Crystal, Symmetry, System, Functional, Remark, Result
clean Ge(001)-(2×1), -, "neutral C atom on Ge's site, 1.28 nm² slab cell", r²SCAN+rVV10, -, average carbon–host bond length in the first atomic layer of the surface 1.94 Å; mean C–host bond length d_avg at a site in the second atomic layer 2.07 Å; mean length of the C atom's bonds to the host (in the third atomic layer (between the dimer rows)) 2.10 Å; mean length of the C atom's bonds to the host (in the third atomic layer (under a dimer row)) 2.05 Å; mean length of the C atom's bonds to the host (in the fourth atomic layer (between the dimer rows)) 2.11 Å; mean length of the C atom's bonds to the host (in the fourth atomic layer (under a dimer row)) 2.06 Å
B-substituted wurtzite GaN (8.33% cation-site substitution), -, "film orientation (0001), biaxial strain -1%, one Ga44B4N48 SQS, switching path: uniform, via layered hexagonal", r2SCAN meta-GGA, the same calculation in r2SCAN+rVV10 missed its lab check; real films switch at far lower fields, "intrinsic coercive field from the maximum slope of the switching path, forward 40.1 MV/cm; intrinsic coercive field from the maximum slope of the switching path, backward 40.7 MV/cm"
beta-gallium sesquioxide, -, "N-F pair (N(O)–F(O)), charge +1, spin 1/2, on the O site with 3 Ga at a mean 1.91 Å and the O site with 3 Ga at a mean 1.87 Å, about C1 symmetry, nucleus: Ga with 4 O at 1.83 to 1.89 Å, 3.41 Å from the atom with the most spin", DD-PBE0 on HSE06 geometries, -, ⁶⁹Ga nuclear quadrupole coupling eQV_zz/h 19.8 MHz; Voronoi atomic spin population ρ -0.001 electrons
isolated neutral S–Lu atom pair, -, "lowest state found, E(AB) − E(A) − E(B)", scalar-relativistic PBE0, not checked against measurements, pair interaction energy at an interatomic distance of 0.6 Å 856.4 eV; pair interaction energy at an interatomic distance of 0.7 Å 501.2 eV; pair interaction energy at an interatomic distance of 0.8 Å 309.5 eV; pair interaction energy at an interatomic distance of 0.9 Å 193.7 eV; pair interaction energy at an interatomic distance of 1 Å 121.4 eV; pair interaction energy at an interatomic distance of 1.1 Å 77.04 eV
180° domain wall on the (21-30) plane in wurtzite InN, -, "kinked IDB*, kink spacing 2½ cells, migrating by kink motion", DFT (PBEsol), not checked against measurements; one structure has almost no gap, domain wall energy density 233.5 mJ/m²; Peierls energy barrier for one-step translation of the whole domain wall 133.1 mJ/m²
"SiO2(101) (α-cristobalite, single SiOH: 4.9 nm⁻²)", -, "Ti atom (bonded to 4 I, and to O of the surface) of intact adsorbed TiI4, coverage 0.61 × 10¹⁴ cm⁻²", PBEsol ΔSCF on r²SCAN+rVV10 geometries, not checked against measurements; less sure for a transition metal in a compound, core-level Ti 2p3/2 binding-energy shift (relative to Ti bonded to 4 I in gaseous titanium tetraiodide) -0.52 eV
SiClCH3/Mo(110), -, -, r²SCAN+rVV10//rev-vdW-DF2, "the same calculation in rev-vdW-DF2 missed its lab check; some starts fell apart, so it may be short-lived", "reaction energy of formation from gaseous CH4, SiH4, HCl and H2 -1.98 eV"
amorphous Al2O3 with 7.2 F atoms/nm², -, "band of the Al-F stretch of F bonded to Al (the higher in wavenumber of 2 such; one mode per cell), lateral cell size 1.1 nm²", DFT (PBEsol), "not checked against measurements; one small patch, and a learned potential made the glass; rough, from few k-points", sum of the two in-plane components of the infrared intensity per cell 130 km/mol
amorphous In-Zn oxide (In:Zn = 1:2), -, "O atom (bonded to 2 In and 1 Zn; 3.66 Å from the defect) at an O vacancy holding two H (charge 0; as two H on metals; the missing O was bonded to 4 In; nearest metals In at 2.3 Å, In at 2.6 Å, In at 2.6 Å, In at 2.8 Å and Zn at 3.0 Å)", r2SCAN meta-GGA, not checked against measurements; a learned potential made the glass; with the core hole its sign may differ, initial-state contribution to the O 1s binding energy shift from the average over O atoms in the defect-free film -0.50 eV; initial-state oxygen 1s core-electron binding energy minus that of the same atom without the defect -0.04 eV
amorphous SiO2 on rutile SnO2(101), -, mean line of the regular O atoms inside the amorphous SiO2 in a stack, PBEsol ΔSCF on HSE06 geometries, one small model of the interface; includes this model's interface dipole, "core-level O 1s binding energy (from the valence band maximum of rutile SnO2, calibrated to one measured line) 530.02 eV"
"monoclinic HfO2(001), hydroxylated, with 7.6 bridging OH groups per square nanometre", -, "etch step *Hf + *OH + HF(g) → *Hf-F + H2O(g) (HF turning OH into H2O), lateral cell area of 1.06 nm²", transition-state theory on ωB97M-V//r²SCAN+rVV10, not checked against measurements; the barrier may be largely the molecule's release from another site; the products lie above the transition state, "common logarithm of the reaction frequency per free site in s⁻¹ at 600 °C, gas supplied at 1 Torr 4.0; log10 of the rate constant (s⁻¹) from the adsorbed state at 25 °C 7.1; log10 of the rate constant (s⁻¹) from the adsorbed state at 250 °C 9.5; log10 of the rate constant (s⁻¹) from the adsorbed state at 600 °C 10.8"
Al(CH3CH(CH2)CH3)3 adsorbed on Al-terminated θ-CuAl2(001) precovered with 1.1 acac per nm², -, "1.83 nm² cell, acac: acetylacetonate", rev-vdW-DF2, the surface itself rearranges, "shortest Al_ads–Al_surf distance 2.67 Å; d_min(C–Al), adsorbate C to surface Al 2.16 Å; d_max(Al-C) within the adsorbate 2.38 Å; maximum C-C bond length within the adsorbate 1.55 Å; Al-H bond length of the adsorbed species 2.01 Å"
Sc-substituted wurtzite AlN (33.3% cation-site substitution), -, "single-domain (0001) epitaxial film, +2% biaxial strain, alloy modeled by one Al32Sc16N48 SQS", DFT-LDA, not checked against measurements, elastic modulus C11 299 GPa; elastic modulus C12 154 GPa; elastic modulus C13 141 GPa; elastic modulus C33 137 GPa; elastic modulus C44 120 GPa
Ga dangling bond back-bonded to three N atoms near the interface of SiO2 on the polar faces of Al0.25Ga0.75N, -, "0.6 Å into the Al0.25Ga0.75N from interface 1, the metal face, (0001), of Al0.25Ga0.75N against SiO2, total charge 0, reaction: Ga• + HCl → Ga-Cl + H", r2SCAN meta-GGA, "one path at one site in one model; the released atom ends up bonded, not free; an end point may not be fully relaxed; may include a change elsewhere in the stack; the path dips below its start; not checked against measurements", relative energy of the initial state (zero: separated neutral dangling bond and HCl gas molecule) 0.33 eV
silicon vacancy on the Pd/Si-terminated (11-21) face of Pd2Si in the Fe2P structure, -, "surface reconstructed within the as-cleaved cell, lowest-energy structure found", RPBE + transition-state theory with r²SCAN vibrations, "the same calculation in r2SCAN missed its lab check on pure metals' adatoms; the vibrations may not be converged with the k-points; a lower path may exist; may depend on the cell's size; the crystal distorts easily, so it may depend on the cell; may be far off, as the crystal is nearly unstable; an unusually large prefactor, for which the harmonic approximation is untested", "log10 of the single-defect diffusivity in the [11-2] direction in cm² s⁻¹ at 300 °C -17.4; log10 of the surface-layer thickness–diffusivity product for mass transport (δD, cm^3 s^-1), 100 °C, along [11-2], at exact stoichiometry -43.7; log10 of the surface-layer thickness–diffusivity product for mass transport (δD, cm^3 s^-1), 300 °C, along [11-2], at exact stoichiometry -31.0; log10 of the surface-layer thickness–diffusivity product for mass transport (δD, cm^3 s^-1), 400 °C, along [11-2], at exact stoichiometry -27.4"
ordered Hf0.5Zr0.5O2, Cmmm, Hf-site C, r²SCAN with HSE06 band edges, the carriers may be the host's own; a charge may not be stable; such peaks were too low in GaN, PL peak position for radiative electron capture by the +4 charge state 1.51 eV
O substituting for one Si atom at a depth of 0.4 Å in Si-terminated TaSi2(10-12), -, O does not stay on-site when relaxed, BEEF-vdW on rescaled rev-vdW-DF2 geometries, the same calculation in rev-vdW-DF2 missed its lab check on pure metals, "substitutional formation energy E_f (μ_O from gaseous H2O minus H2, μ_Si from bulk solid Si) -0.59 eV; E_seg (vs. equivalent site 4.2 Å deep, negative when this site is preferred) -3.47 eV"
the gas-phase dissociation SiF2(OMe)⁻ → SiF(OMe) + F⁻, -, -, ωB97M-V//ωB97X-D3(BJ), not checked against measurements, 0 K dissociation energy 3.13 eV
In-Ga-O in the amorphous phase (In:Ga at. ratio 1:5), -, "O atom (bonded to 3 Ga; 3.17 Å from the defect) at an O vacancy holding one H (charge +1; as H on metal; the missing O was bonded to 1 In and 3 Ga; nearest metals Ga at 2.0 Å, In at 2.3 Å, Ga at 2.4 Å, Ga at 2.9 Å and In at 3.6 Å)", LAK on r²SCAN geometries, such values missed their lab check; a learned potential made the glass, ¹⁷O quadrupolar coupling constant C_Q 6.36 MHz
MoOI2 → MoI2 + O (gas phase), -, -, CCSD(T)//ωB97X-D3(BJ), not checked against measurements; some of this molecule's thresholds have a large triples correction, bond dissociation energy at 0 K 6.73 eV
the gas-phase dissociation Si(CH2tBu)Cl3 → Si(CH2tBu)Cl2 + Cl, -, -, B2GP-PLYP-D3(BJ)//ωB97X-D3(BJ), not checked against measurements, bond dissociation energy at 0 K 4.67 eV
"a-InGaZnO4 (low density, 5.53 g/cc)", -, "Ga atom (bonded to 4 O; 3.73 Å from the defect) at an O vacancy holding one H (charge +1; as H on metal; the missing O was bonded to 1 Ga and 2 Zn; nearest metals Ga at 1.7 Å, Zn at 2.0 Å, Ga at 3.0 Å, Zn at 3.1 Å and Ga at 3.7 Å)", LAK on r²SCAN geometries, such values missed their lab check; a learned potential made the glass, ⁷¹Ga quadrupole coupling C_Q (eQV_zz/h) -17.1 MHz
diamond-cubic germanium, Fd-3m, substitutional Sr, HSE06 hybrid DFT, -, "distance between Sr and its nearest neighbor Ge in the 0 charge state 2.81 Å; Sr displacement from the ideal lattice site, charge state 0 1.36 Å; distance between Sr and its nearest neighbor Ge in the -1 charge state 2.82 Å; Sr displacement from the ideal lattice site, charge state -1 1.32 Å; distance between Sr and its nearest neighbor Ge in the -2 charge state 2.86 Å; Sr displacement from the ideal lattice site, charge state -2 1.27 Å"
one Sb atom on free-standing monolayer h-BN with a single B vacancy whose 3 rim atoms are replaced by O, -, -, r²SCAN+rVV10, not checked against measurements; assumes that the spin changes freely, through-plane migration barrier across the sheet from the landing site 5.35 eV
Y-substituted wurtzite GaN (8.33% cation-site substitution), -, "(0001)-oriented film at +1% biaxial strain, single Ga44Y4N48 special quasirandom structure", DFT (PBEsol), not checked against measurements, electromechanical coupling coefficient k_t² 4.6 %
AlN, P63mc, "wurtzite structure, under a constant hydrostatic pressure of 8 GPa, in shear on (0001) along [1-100], other stresses relaxed, stress and strain counted from the hydrostatic state", RPBE, not checked against measurements, "τ_ideal (true shear stress, first peak) 18.6 GPa; engineering shear strain γ at the ideal shear strength 28 %"
"SiBr4 adsorbed on Ru(0001), with a quarter layer of O in hcp hollows (2×2)", -, "coverage 0.99 per nm², intact", r²SCAN+rVV10, "at best metastable, as a reacted form is lower in r2SCAN+rVV10", d_min(Br_ads-Ru_surf) 2.78 Å; d_min(Si_ads-O_surf) 1.67 Å; maximum change in Br–Si bond length upon adsorption 0.239 Å
chlorine interstitial (Cl_i) in a-In-Ga-Zn-O with In:Ga:Zn = 1:2:1, -, "vs. ½Cl2, Fermi level set to the CB edge, relaxed site structure for q = -1: twofold-coordinated chloride, r(Cl–Zn) = 2.28 Å and r(Cl–In) = 2.94 Å", HISS, a learned potential made the glass; not checked against measurements; one site in one model; includes a lasting rearrangement of the glass, "E_form, charge state -1 -1.47 eV"
the reaction COOH* → CO* + OH* on IrSi(011), -, -, non-spin-polarized r²SCAN+rVV10//rev-vdW-DF2, the same calculation in rev-vdW-DF2 missed its lab check; these minima needn't be the lowest, ΔE‡_fwd relative to the local minimum adjoining the TS on the reactant side 0.573 eV; intrinsic reverse barrier from the local minimum adjoining the transition state on the product side 1.980 eV
gas-phase reaction IrF4 → IrF3 + F, -, -, PBE0-D3(BJ), not checked against measurements, "BDE at 298 K 382.1 kJ mol⁻¹; ΔS(298 K, 1 bar) for the reaction 150 J/(mol K)"
bare W(110) slab, -, "reaction Hf(NMe2)4 → Hf(NMe2)3* + NMe2* (Hf(NMe2)4 = tetrakis(dimethylamido)hafnium) at a full inhibitor layer of pyridine (bound by pyridine → C5H4N* + ½ H2; 4.7 per nm²), 1.48 nm² supercell, gas pressure 10 Pa", transition-state theory on r²SCAN+rVV10, "not checked against measurements; a higher saddle may lie on the way; an unconfirmed saddle; the inhibitors move aside, over an unknown barrier; the product can fall back, so it assumes a further step that takes 1 s; with estimated vibrations", "base-10 logarithm of the per-site net rate in s⁻¹ at 150 °C, assuming no competing reactions -35.8; base-10 logarithm of the per-site net rate in s⁻¹ at 250 °C, assuming no competing reactions -31.2; base-10 logarithm of the per-site net rate in s⁻¹ at 350 °C, assuming no competing reactions -29.3"
4H-SiC(11-20) covered with hydrogen except at the reacting site, -, "band of the Si-H stretch of SiH3 bonded to C (mixed with the Si-H stretch of SiH bonded to three C; the lower in wavenumber of 2 such; 2 modes per cell) at the reacting site after the step SiH4(g) → SiH3* + H* (at two bonded surface atoms (bare Si and bare C)), lateral cell size 1.1 nm²", r²SCAN+rVV10, the product may have lower forms, intensity-weighted average harmonic wavenumber 2190 1/cm; anharmonic wavenumber ν̃_anh (Morse approximation) 2112 1/cm; harmonic wavenumber after deuteration (H → D) 1576 1/cm